Calculated properties

r²SCAN run on sulvanite-type Cu₃TaSe₄ (P-43m) finished: G = 24 GPa, elastic modulus (E) = 60 GPa
r2SCAN+rVV10 run on Hf₂BTe MAX phase finished: B0 = 133 GPa
r²SCAN run on TaW₂ (P-3c1) finished: magnetic moment per atom = 0.0 μB per atom
r2SCAN+rVV10 run on Ba₂ZnSe₃ (Pnma), (111) face finished: γ_surf = 0.6 J/m²